First-principles data

With DFT (PBEsol), we obtain for Sr2H2ClBr [P4mm, tetragonal] a K0 of 40 GPa.

Calculations on KLiNb2Se4 [P-3m1, trigonal] with SevenNet-0 (machine-learned potential) yield a K0 of 64 GPa.